magnesium yttrium copper germanide Mg2YCu2Ge2 (space group R-3m, No. 166), (11-20) surface plane, 4.2 Å film
functional: LDA
work function: 4.1 eV

AuAg8 intermetallic (space group I4/mmm, No. 139), (100) surface plane, 17.2 Å film
functional: PBEsol
work function: 4.3 eV

barium lanthanum telluride BaLaTe2 (space group R-3m, No. 166), (11-20) surface plane, 9.3 Å film
functional: HSE06
work function: 2.5 eV

AuCu3Al2 intermetallic (space group I4_1/amd, No. 141), (001) surface plane, 23.0 Å film
functional: HSE06
work function: 4.6 eV

Ca2LaIr (space group Pnma), (110) surface, 8.9 Å film
functional: HSE12s
work function: 2.8 eV

MgCu3Zn2 intermetallic, (10-10) slab, about 11 Å thick, with Pt for the outermost Cu
functional: SG4
work function: 4.4 eV

YNiCuZn intermetallic (space group R3m, No. 160), (11-20) surface plane, 6.2 Å film
functional: PBEsol
work function: 4.0 eV

Sc3Ru2NiSn3 intermetallic (space group P-62m, No. 189), (10-10) surface plane, 6.4 Å film
functional: r²SCAN
work function: 3.8 eV